Computed values

| crystal | space group | theory | calculated bandgap energy [eV] |
|---|---|---|---|
| IrRu<sub>4</sub>Ni<sub>3</sub> | P2/m | HSE06 | 0.0 |